Calculated properties

At the ωB97M-V/SMD//B3LYP-D4 level, the aqueous cleavage of the Si-C bond of Si(CH2SiH3)2(OH)-CH2SiH3 (a cluster model of SiC or SiCO) by water (3 further explicit waters, in pure water, direct path with no adduct) (remark: this method missed its lab check) shows an electronic energy of the reactant complex relative to the isolated reactants of -34.0 kJ/mol, an electronic energy of the transition state relative to the separated reactants (Si-O forms, Si-C breaks and H transfer) of 145.4 kJ/mol and a relative electronic energy of the product complex (separated reactants set to zero) of -113.0 kJ/mol. At the ωB97M-V/SMD//B3LYP-D4 level, Ta-N bond breaking by aqueous HF etchant on surface-oxidized Ta nitride (surface cluster model TaO(OH)2-NHTaO(OH)2) (3 additional explicit water molecules, 1 M etchant, pathway in which the metal first binds the incoming group) (remark: this method missed its lab check; includes the metal's uptake of water; the metal may hold too few waters; forms with a further bridge, which can be much lower, were left out) shows an electronic energy of the reactant complex relative to the isolated reactants of -178.3 kJ/mol, a ΔE_elec of TS1 (Ta–F formation, H transfer) vs. separated reactants of -41.5 kJ/mol, a ΔE_el of the intermediate vs. separated reactants (scissile bond intact, new non-aqua ligand on the metal) of -147.5 kJ/mol, an E_el(TS2, Ta–N cleavage) − E_el(separated reactants) of -3.2 kJ/mol and a relative electronic energy of the product complex (separated reactants set to zero) of -263.3 kJ/mol. According to ωB97M-V/SMD//B3LYP-D4, the aqueous cleavage of the Si-O bond of Si(CH3)3-OSi(OH)3 (a cluster model of a silylated oxide or low-k film) by water (helped by H2PO4⁻) (3 further explicit waters, etchant at 1 mol/L, direct path with no adduct) (remark: this method missed its lab check) has an electronic energy of the reactant complex relative to the isolated reactants of -61.7 kJ/mol, an electronic energy of the transition state relative to the separated reactants (Si-O forms, Si-O breaks and 4 H transfers) of 45.9 kJ/mol and a relative electronic energy of the product complex (separated reactants set to zero) of -45.3 kJ/mol. At the ωB97M-V/SMD//B3LYP-D4 level, the aqueous cleavage of the Si-N bond of Si(CH3)3-NHSiH3 (a cluster model of SiCN) by F⁻ (3 further explicit waters, etchant at 1 mol/L, direct path with no adduct) (remark: this method missed its lab check) shows an electronic energy of the reactant complex relative to the isolated reactants of -30.6 kJ/mol, an electronic energy of the transition state relative to the separated reactants (Si-F forms, Si-N breaks and H transfer) of 49.1 kJ/mol and a relative electronic energy of the product complex (separated reactants set to zero) of 1.1 kJ/mol. At the ωB97M-V/SMD//B3LYP-D4 level, the aqueous oxidation of the Si-H bond of SiH(SiH3)2-H (a cluster model of silicon) by Cl2 (3 further explicit waters, etchant at 1 mol/L, one-step oxidation) (remark: this method missed its lab check) shows an electronic energy of the reactant complex relative to the isolated reactants of -23.4 kJ/mol, an electronic energy of the transition state relative to the separated reactants (Si-O forms, H-Cl forms, Si-H breaks, Cl-Cl breaks and 2 H transfers) of 0.9 kJ/mol and a relative electronic energy of the product complex (separated reactants set to zero) of -364.1 kJ/mol. At the ωB97M-V/SMD//B3LYP-D4 level, Ge–F bond cleavage in [GeF4–F]⁻ via acid hydrolysis with aqueous H3O⁺ (with 3 extra explicit water molecules and 1 M etchant, via an associative route) (remark: this method missed its lab check) shows an electronic energy of the reactant complex relative to the isolated reactants of -36.4 kJ/mol, a relative electronic energy of the adduct intermediate (separated reactants set to zero) of -72.7 kJ/mol, a second-transition-state electronic energy ΔE measured from the isolated reactants (Ge–F bond scission accompanied by 2 H transfers) of -7.1 kJ/mol and a relative electronic energy of the product complex (separated reactants set to zero) of -52.6 kJ/mol. According to ωB97M-V/SMD//B3LYP-D4, the aqueous cleavage of the Si-N bond of Si(OH)3-NHSiH3 (a cluster model of silicon nitride) by NH2OH (by its O) (3 further explicit waters, etchant at 1 mol/L, associative path) (remark: this method missed its lab check) has an electronic energy of the reactant complex relative to the isolated reactants of -51.0 kJ/mol, an E_el(TS1, Si-O formation) − E_el(separated reactants) of 8.7 kJ/mol, a ΔE_elec of the first intermediate (adduct) vs. separated reactants of -18.9 kJ/mol, a relative electronic energy of TS2 (H transfer, separated reactants as zero) of -7.3 kJ/mol, an electronic energy of the addition intermediate Int2 relative to the separated-reactant asymptote of -40.4 kJ/mol and an electronic energy of the silicon–nitrogen bond cleavage transition state (TS3) referenced to the infinitely separated reactants of -31.0 kJ/mol. At the ωB97M-V/SMD//B3LYP-D4 level, H3PO4-promoted Si–N hydrolysis of the silicon nitride model cluster Si(NHSiH3)F2-NHSiH3 in water (with 3 extra explicit water molecules and 1 M etchant, via an associative route) (remark: this method missed its lab check) shows an electronic energy of the reactant complex relative to the isolated reactants of -29.7 kJ/mol, an E_el(TS1, Si-O formation) − E_el(separated reactants) of -35.1 kJ/mol, a ΔE_elec of the first intermediate (adduct) vs. separated reactants of -43.1 kJ/mol, a second-step (2 H transfers) transition-state electronic energy relative to the reactants at infinite separation of -33.6 kJ/mol, an electronic energy of the addition intermediate Int2 relative to the separated-reactant asymptote of -68.6 kJ/mol and a ΔE_el of the H-transfer transition state TS3 vs. separated reactants of -31.2 kJ/mol. According to ωB97M-V/SMD//B3LYP-D4, rupture of the Si–O bond of Si(OH)F2-OSiH3 (a molecular model of SiO2) by H2PO4⁻-assisted water attack in aqueous medium (with 3 extra explicit water molecules and 1 M etchant, via an associative route) (remark: this method missed its lab check) has an electronic energy of the reactant complex relative to the isolated reactants of -50.3 kJ/mol, an E_el(TS1, Si-O formation) − E_el(separated reactants) of -36.6 kJ/mol, a ΔE_elec of the first intermediate (adduct) vs. separated reactants of -45.0 kJ/mol, a relative electronic energy of TS2 (H transfer, separated reactants as zero) of -39.1 kJ/mol, an electronic energy of the addition intermediate Int2 relative to the separated-reactant asymptote of -56.2 kJ/mol and a ΔE_el of the H-transfer transition state TS3 vs. separated reactants of -25.0 kJ/mol. According to ωB97M-V/SMD//B3LYP-D4, the aqueous cleavage of the Ge-O bond of GeH2(GeH3)-OH (a cluster model of germanium) by F⁻ (3 further explicit waters, etchant at 1 mol/L, associative path) (remark: this method missed its lab check) has an electronic energy of the reactant complex relative to the isolated reactants of -38.4 kJ/mol, a relative electronic energy of the adduct intermediate (separated reactants set to zero) of -22.9 kJ/mol and a relative electronic energy of the product complex (separated reactants set to zero) of -23.8 kJ/mol. At the ωB97M-V/SMD//B3LYP-D4 level, the aqueous oxidation of the Si-Si bond of SiH(OH)-SiH2 in the ring SiH(OH)(SiH2)4 (a cluster model of amorphous silicon) by H2O2 (microsolvated by 3 additional H2O, c(etchant) = 1 mol/L, oxidation in multiple steps) (remark: this method missed its lab check) shows an electronic energy of the reactant complex relative to the isolated reactants of -39.6 kJ/mol, an E_el(TS1) − E_el(separated reactants) for Si–O bond formation with 3 H transfers of 26.6 kJ/mol, a relative electronic energy of the adduct intermediate (separated reactants set to zero) of 10.5 kJ/mol, an electronic energy of the second transition state relative to the separated reactants (Si-O forms, Si-Si breaks, O-O breaks and H transfer) of 32.2 kJ/mol and a relative electronic energy of the product complex (separated reactants set to zero) of -573.6 kJ/mol. At the ωB97M-V/SMD//B3LYP-D4 level, the aqueous cleavage of the Si-N bond of SiF3-N(SiH3)2 (a cluster model of silicon nitride) by HF with H3PO4 (3 further explicit waters, etchant at 1 mol/L, its parts already together, associative path) (remark: this method missed its lab check) shows an electronic energy of the reactant complex relative to the isolated reactants of -33.2 kJ/mol, a ΔE_elec of TS1 (Si–F formation, H transfer) vs. separated reactants of -27.3 kJ/mol, a ΔE_elec of the first intermediate (adduct) vs. separated reactants of -66.4 kJ/mol, a second-step (2 H transfers) transition-state electronic energy relative to the reactants at infinite separation of -30.5 kJ/mol, an electronic energy of the addition intermediate Int2 relative to the separated-reactant asymptote of -62.7 kJ/mol and an electronic energy at the third saddle point (forming Si···O bond) with the separated reactants taken as zero of -55.5 kJ/mol. According to ωB97M-V/SMD//B3LYP-D4, the H3PO4-assisted Si-O hydrolysis step in aqueous etching of SiO2 (modeled by the Si(OH)F2-OSiH3 cluster) (with 3 extra explicit water molecules and 1 M etchant, via an associative route) (remark: this method missed its lab check) has an electronic energy of the reactant complex relative to the isolated reactants of -44.2 kJ/mol, an E_el(TS1, Si-O formation) − E_el(separated reactants) of -25.2 kJ/mol, a ΔE_elec of the first intermediate (adduct) vs. separated reactants of -33.9 kJ/mol, a relative electronic energy of TS2 (H transfer, separated reactants as zero) of -24.8 kJ/mol, an electronic energy of the addition intermediate Int2 relative to the separated-reactant asymptote of -28.8 kJ/mol and a ΔE_el of the H-transfer transition state TS3 vs. separated reactants of -17.0 kJ/mol. At the ωB97M-V/SMD//B3LYP-D4 level, the reaction of HF(aq) with the silicon nitride model cage Si4(NH)6 that breaks the Si–N bond of SiF-NH at one corner (remaining corners terminated with H) (with 3 extra explicit water molecules and 1 M etchant, via an associative route) (remark: this method missed its lab check) shows an electronic energy of the reactant complex relative to the isolated reactants of -40.0 kJ/mol, an E_el(TS1, Si-F formation) − E_el(separated reactants) of -24.8 kJ/mol, a ΔE_elec of the first intermediate (adduct) vs. separated reactants of -108.5 kJ/mol, an electronic energy of the addition intermediate Int2 relative to the separated-reactant asymptote of -107.0 kJ/mol, an E_el(TS2, Si–N cleavage) − E_el(separated reactants) of -101.4 kJ/mol and a relative electronic energy of the product complex (separated reactants set to zero) of -183.8 kJ/mol. At the ωB97M-V/SMD//B3LYP-D4 level, the HF-assisted Si-O hydrolysis step in aqueous etching of SiO2 (modeled by the Si(OH)2F-OSiH3 cluster) (with 3 extra explicit water molecules and 1 M etchant, via an associative route) (remark: this method missed its lab check) shows an electronic energy of the reactant complex relative to the isolated reactants of -46.6 kJ/mol, a ΔE_elec of TS1 (Si–O formation, H transfer) vs. separated reactants of -0.4 kJ/mol, a ΔE_elec of the first intermediate (adduct) vs. separated reactants of -14.7 kJ/mol, a relative electronic energy of TS2 (H transfer, separated reactants as zero) of -13.6 kJ/mol, an electronic energy of the addition intermediate Int2 relative to the separated-reactant asymptote of -15.5 kJ/mol and an electronic energy of the silicon–oxygen bond cleavage transition state (TS3) referenced to the infinitely separated reactants of -10.5 kJ/mol. According to ωB97M-V/SMD//B3LYP-D4, the aqueous cleavage of the Sn-O bond of Sn(OH)3-OSn(OH)2CH3 (a cluster model of a tin-oxo resist) by HF2⁻ (3 additional explicit water molecules, 1 M etchant, pathway in which the metal first binds the incoming group) (remark: this method missed its lab check; includes the metal's uptake of water; the metal may hold too few waters; forms with a further bridge, which can be much lower, were left out) has an electronic energy of the reactant complex relative to the isolated reactants of -105.1 kJ/mol, a ΔE_elec of TS1 (Sn–F formation, H transfer) vs. separated reactants of -84.1 kJ/mol, a ΔE_el of the intermediate vs. separated reactants (scissile bond intact, new non-aqua ligand on the metal) of -159.2 kJ/mol, an E_el(TS2, Sn–O cleavage) − E_el(separated reactants) of -113.5 kJ/mol and a relative electronic energy of the product complex (separated reactants set to zero) of -163.9 kJ/mol.